First-principles data

formula & system & functional & remark & energy of the crystal that it was cut from relative to the bulk monoclinic (P21/c) phase [meV per cation] \\
\hline
substrate-free HfO$_2$ film 8 cation layers thick, cut parallel to the (100) plane of the tetragonal P42/nmc crystal & indexing cell: 3.6 × 3.6 × 5.2 Å, surface substitution: O → 2 F, count on each face: 1 per 37 Å² cell & HSE06 on r2SCAN+rVV10 geometries & not checked against measurements & 154.7 \\
substrate-free Hf$_{0.5}$Zr$_{0.5}$O$_2$ film 8 cation layers thick, cut parallel to the (112) plane of the tetragonal P42/nmc crystal & indices based on a 3.6 × 3.6 × 5.2 Å unit cell, alternating Hf/Zr layers, 3 extra O (peroxo) per 37 Å² on each side & PBEsol on r2SCAN+rVV10 geometries & not checked against measurements & 106.6 \\
a free-standing (001) film of 4 cation layers cut from polar orthorhombic (Pca21) ZrO2 & polar axis c, in-plane lattice relaxed, with areas as cut, bare, faces named by its polarization as cut & r2SCAN+rVV10 & not checked against measurements & 34.8 \\